Computed values

[optB88-vdW] lanthanum gold silicide (La2Au6Si) (space group P-3m1): theoretical band gap = 0.00 eV